Calculations on a Ga atom (neighbours O at 1.83, 1.84, 1.84 and 1.92 Å; nearest metal Zn at 3.16 Å; 2.75 Å from the defect) at interstitial H (charge 0; as H on metal; nearest metals Zn at 1.8 Å, Ga at 2.7 Å, Zn at 2.8 Å, Ga at 3.1 Å and Ga at 3.2 Å) in amorphous InGaZnO4 generated with a cooling rate of 3 K/ps with LAK on r²SCAN geometries (remark: a learned potential made the glass; the isotropic part lacks core polarization; this form is never the stable one in HSE06) yield a ⁶⁹Ga isotropic hyperfine coupling constant of -21.3 MHz, a ⁶⁹Ga principal hyperfine coupling (smallest in magnitude) of -20.6 MHz, an intermediate-magnitude principal value of the ⁶⁹Ga hyperfine tensor of -21.7 MHz and a ⁶⁹Ga hyperfine tensor eigenvalue of greatest magnitude of -21.7 MHz. With r²SCAN on HSE06 geometries, we obtain for N on Al's site in wurtzite AlN (P63mc) (charge -1, spin 1/2, about Cs symmetry, nucleus: Al with 4 N at 1.86 to 1.90 Å, 5.4 Å from the atom with the most spin, mean of 2 alike) a ²⁷Al CQ of 2.12 MHz and a spin density integrated over the atom's Voronoi cell of 0.001 electrons. Calculations on the reaction O-H* + SiH(NMe2)3 → O-Si(NMe2)3* + H2 (SiH(NMe2)3 = tris(dimethylamino)silane) on methylated a-SiO2 slab modeling SiOCH, bearing 2.8 Si-CH3 groups and 1.4 OH groups per nm² (surface cell area 1.45 nm², p = 10 Pa) with transition-state theory on rev-vdW-DF2//r²SCAN+rVV10 (remark: this method missed its lab check on sticking probabilities; one patch of a glass that a learned potential made; the slab may have a lower form; with estimated vibrations) yield a log10 of the site-normalised net rate (s⁻¹) at 150 °C, parallel reactions not considered of -14.7, a log10 of the site-normalised net rate (s⁻¹) at 250 °C, parallel reactions not considered of -12.5, a log10 of the site-normalised net rate (s⁻¹) at 350 °C, parallel reactions not considered of -11.0 and a log10 of the site-normalised net rate (s⁻¹) at 450 °C, parallel reactions not considered of -9.9. With r2SCAN, we obtain for an ordered alloy with Sn on 1 of 8 Ge sites in Ge (Fd-3m) (neutral Ge7Sn cell of symmetry P-43m, in tension along [111], other stresses relaxed) a relative change in volume ΔV/V0 under 15% tensile strain of 11.8 %, a relative change in volume ΔV/V0 under 17.5% tensile strain of 13.7 % and a relative change in volume ΔV/V0 under 20% tensile strain of 15.4 %. Calculations on the reaction MoO2Cl2 → MoO2Cl* + Cl* at a full inhibitor layer of acetic acid (bound by AcOH → C2H3O2* + ½ H2; 7.4 per nm²) on clean (110) facet of W (A = 1.48 nm² per cell) with rev-vdW-DF2//r²SCAN+rVV10 (remark: not checked against measurements; from a constrained structure, not a true saddle; the inhibitors move aside, over an unknown barrier) yield an apparent activation energy relative to the separated reactants of 1.06 eV. Calculations on a free-standing (001) film of 6 cation layers cut from monoclinic (P21/c) ZrO2 (2×1 cell, bare) with r²SCAN+rVV10 (remark: not checked against measurements) yield an average bond length of 2-fold coordinated surface O of 1.97 Å, an average q_Bader of surface O bound to 2 cations of -1.23 e, an average bond length of 3-fold coordinated surface O of 2.13 Å, an average q_Bader of surface O bound to 3 cations of -1.34 e, an average bond length of 4-fold coordinated surface O of 2.24 Å and an average q_Bader of surface O bound to 4 cations of -1.38 e. Calculations on the gas-phase EI fragmentation Co(O)H2 + e⁻ → [Co(O)H]⁺ (rearrangement ion) + H + 2e⁻ with CCSD(T)//ωB97X-D3(BJ) (remark: not checked against measurements; some of this molecule's thresholds have a large triples correction; spin-contaminated; a species has a lower, rearranged form; the neutral has a lower form) yield a thermochemical threshold Eth(0 K) of 8.40 eV. Calculations on the polar Pca2₁ phase of HfO2 with 12.5 cat.% La and 6.25 cat.% W (fully relaxed, one Hf26La4W2O64 SQS, uniform shift-across (SA) switching path through Pbcm, O passing through the cation planes) with r²SCAN+rVV10 (remark: this method missed its lab check; real films switch at far lower fields) yield an intrinsic coercive field for forward switching, from the steepest slope of the energy path of 17.7 MV/cm and a backward intrinsic coercive field (maximum-slope estimate from the switching path) of 20.8 MV/cm. With r²SCAN+rVV10, we obtain for the reaction Hf(NMe2)4 → C8H23HfN4* + H* (by C-H scission; Hf(NMe2)4 = tetrakis(dimethylamido)hafnium) at a full inhibitor layer of 3-hexyne (bound by hexyne → C6H9* + ½ H2; 3.2 per nm²) on clean (0001) facet of Ru (A = 1.57 nm² per cell) (remark: not checked against measurements; a product has no bond to the surface, and might desorb) an adsorbed-product state energy with respect to the isolated reactants of 0.39 eV. Calculations on the gas-phase DEA reaction PCl5 + e⁻ → PCl4⁻ + Cl with CCSD(T)//ωB97X-D3(BJ) (remark: not checked against measurements) yield a thermochemical threshold Eth(0 K) of -1.33 eV. Calculations on the vapor-phase conversion of NbBr5 and AlCl3 into NbBr4Cl and AlBrCl2 by exchange of ligands with ωB97X-D3(BJ) yield a Nb-Cl distance (new bond, first product) of 2.30 Å, a Mayer bond order of the new Nb-Cl bond in the first product of 1.14, a Hirshfeld charge of Nb in the first product of 0.63 e, a distance between the newly bonded Al and Br atoms in the second product of 2.22 Å, a Mayer bond order between the newly bonded Al and Br atoms in the second product of 1.27 and an Al Hirshfeld charge (product 2) of 0.51 e. Calculations on the elementary step CH2CHCH* → CH2CHC* + H* at the Co/Si-terminated (100) surface of CoSi with rev-vdW-DF2 (remark: this method missed its lab check) yield an ETS − EIS, with the adsorbed reactant as initial state of 0.91 eV. With PBEsol ΔSCF on r²SCAN+rVV10 geometries, we obtain for a C atom (bonded to 3 H and N; one of 4 alike) of intact adsorbed SiMe2(NMe2)2 on monoclinic HfO2 (-111) surface after fluorination (18.3 × 10¹⁴ F atoms/cm²) (surface coverage 0.76 nm⁻²) (remark: not checked against measurements; the surface is metastable, as it has a lower form; a bond of the surface opens) a change in C 1s binding energy from that of C bonded to one N and 3 H in bis(dimethylamino)dimethylsilane vapour of 1.74 eV. With ωB97M-V//ωB97X-D3(BJ), we obtain for F-atom loss on electron ionization of gaseous CF2ClI (products: CFClI⁺ + F + 2 e⁻) a thermochemical threshold Eth(0 K) of 12.69 eV. Calculations on gaseous RhClBr (name: bromochlororhodium) with r²SCAN-D4//ωB97X-D3(BJ) (remark: not checked against measurements; a ground state's spin is unsure) yield an adiabatic IP of 9.61 eV. With BEEF-vdW on rev-vdW-DF2 geometries, we obtain for an ordered monolayer of the thiol C12H26S (R-SH → RS* + ½ H2, R = dodecyl) on clean Cu(111) single-crystal surface (Γ = 5.21 molecules nm⁻², 2/cell) (remark: not checked against measurements) a bare-substrate work function of 4.99 eV. Calculations on Be-substituted rocksalt MgO (1 Be_Mg per 16-f.u. cell) ((001) layer biaxially strained by 0%, R3m space group, pseudocubic a axis no longer than b) with r²SCAN+rVV10 (remark: this method missed its lab check; r2SCAN+rVV10 missed a lab check of how strain shifts anatase's soft mode) yield a soft TO mode frequency for E ∥ a of 414 1/cm, an ω_soft (E ∥ b) of 414 1/cm, a c-axis soft-mode frequency of 414 1/cm, a fraction of the a-axis ionic permittivity due to the soft mode of 0.20, a proportion of the ionic dielectric response along b arising from the soft phonon of 0.20 and a Δε_soft/ε_ion along c of 0.26. Calculations on the reaction SiHCl3(g) → SiHCl2* + Cl* (dissociative adsorption; the two halves go to the two atoms of one dimer) at whichever two nearby dimer atoms give the lowest path (bare Ge and bare Ge) on clean Si(001)-(2×1) with the top three layers replaced by Ge (A = 2.36 nm² per surface cell) with r²SCAN+rVV10 (remark: not checked against measurements) yield a precursor-state adsorption energy before reaction (negative = bound) of -0.41 eV and a ΔE_rxn from the separated reactants to the product of -1.62 eV. With HISS, we obtain for a •N≡Ga2Al center near the Si3N4 interface with polar Al0.25Ga0.75N surfaces (1.0 Å into the Al0.25Ga0.75N from interface 2, the N face, (000-1), of Al0.25Ga0.75N against Si3N4, total charge 0, reaction: N• + H2 → N-H + H) (remark: one path at one site in one model; the dangling bond's spin starts on another atom; the bonds that change differ from those named; the released atom ends up bonded, not free; an end point may not be fully relaxed; the path dips below its start; not checked against measurements) an energy of the reaction-path starting point relative to the neutral dangling bond and H2 at infinite separation of 0.58 eV. Calculations on an isolated pair of neutral C and S atoms (lowest electronic state found, head-on collision, by centre-of-mass energy) with scalar-relativistic LDA (remark: not checked against measurements) yield a distance of closest approach at 1 eV of 1.131 Å, a distance of closest approach at 3 eV of 1.104 Å, a distance of closest approach at 10 eV of 1.034 Å, a distance of closest approach at 30 eV of 0.913 Å, a distance of closest approach at 100 eV of 0.706 Å and a distance of closest approach at 300 eV of 0.4805 Å. Calculations on Bi_Ga in α-GaN (uncharged) with PBEsol yield a d(Bi–N) for the 3 closest N atoms of 2.25 Å, a longitudinal force constant ΦL(Bi–N) for the 3 N atoms nearest to Bi of 9.3 eV/Å², a Bi–N distance (4th nearest N atom) of 2.33 Å and a Bi–N stretching force constant for the 4th nearest N atom of 6.0 eV/Å². With r2SCAN, we obtain for diffusion of interstitial F in Ta2N (P-31m) (at the energy maximum along the (001) in-plane migration path, 4 Ta and 2 N around F) (remark: rough, from a coarse k-mesh) a V_rel of 8.1 Å³. Calculations on N_i in 4H-SiC (P63mc) (total spin moment of 1 μB in the +2 charge state and 0 μB in the +1 charge state) with HISS (remark: such barriers missed their lab check, and real ones can be far lower) yield a classical hole-capture energy barrier from the crossing of the configuration-coordinate curves, initial charge +1 of 0.05 eV and a Marcus hole-capture barrier, q = +1 of 0.05 eV. With ωB97M-V//ωB97X-D3(BJ), we obtain for the gas-phase dissociative ionization e⁻ + Pd(acac)2 → Pd(acac)⁺ + acac + 2 e⁻ (acac: acetylacetonato) (remark: not checked against measurements) a thermochemical threshold Eth(0 K) of 10.97 eV. Calculations on Rh(acac)2 adsorbed on Rh(111) precovered with 23.5 B per nm² (1.57 nm² cell, acac: acetylacetonate) with rev-vdW-DF2 (remark: this method missed its lab check on clean surfaces; the surface itself rearranges; the layer rearranges into a higher form than its reference, and a lower one may exist; the layer has a lower arrangement that the search missed; the search may have missed a lower arrangement of the layer; it binds differently on the clean surface) yield a ΔE_ads relative to the clean surface (positive = weaker adsorption) of -1.62 eV. With PBEsol on r²SCAN geometries, we obtain for Au diffusion by exchange with a vacancy in HfN (Fm-3m) (N-site substitutional–vacancy pair, vacancy also on the N site) (remark: not checked against measurements) a solute–vacancy binding energy (positive = attractive) of 0.14 eV. With rev-vdW-DF2//r²SCAN+rVV10, we obtain for the etch step SF6(g) → 5 F (each on 3 Nb) + SF (on 3 Nb) (SF6 breaking its S-F bond) on (110)-oriented niobium with a clean surface (surface area of 1.23 nm² per cell) (remark: not checked against measurements) an intrinsic activation energy (relative to the adsorbed reactant) of -0.03 eV, an ETS relative to the separated reactants of -0.21 eV, an energy barrier for the back reaction of 14.82 eV and an overall barrier (largest rise from any state to a later one) of 0.00 eV. With rev-vdW-DF2, we obtain for a single In atom adsorbed on monolayer MoS2 (remark: the same calculation in r2SCAN+rVV10 missed its lab check on metal adatoms) an Eb of the adatom relative to the free atom (negative = bound) of -1.291 eV. With DD-RSH-CAM, we obtain for interstitial Ta in zinc-blende GaSb (F-43m) (remark: a lower state may be missing; this method missed its lab check) a highest stable charge state of 2 e. With RPBE ΔSCF on r²SCAN+rVV10 geometries, we obtain for a Si atom (in C3H9Si; bonded to 3 C, and to 3 Mo of the surface) of the adsorbed product of the step SiMe3(NMe2) → SiMe3* + NMe2* on uncovered (110) face of molybdenum (surface coverage 0.89 nm⁻²) (remark: its lab check passed, but had no case like this; the product may have lower forms) a Si 2p3/2 binding energy (referenced to the Fermi level, calibrated to one measured line) of 99.88 eV. With binary-encounter-Bethe (BEB) theory on Hartree-Fock orbitals with an ωB97M-V threshold, we obtain for gaseous SiF3(OEt) (name: ethoxytrifluorosilane) (remark: not checked against measurements) an ionization rate constant Kiz for Maxwellian electrons at Te = 2 eV of 5.3e-17 m³/s, an ionization rate constant Kiz for Maxwellian electrons at Te = 3 eV of 6.7e-16 m³/s, an ionization rate constant Kiz for Maxwellian electrons at Te = 5 eV of 6.6e-15 m³/s and an ionization rate constant Kiz for Maxwellian electrons at Te = 10 eV of 4.9e-14 m³/s. Calculations on hexagonal 4H-RbTaO3 (at zero stress) with r²SCAN+rVV10 (remark: not checked against measurements; the 4H hexagonal cell's phonons weren't tested) yield an E_rel (perovskite reference) of 321.9 meV per formula unit.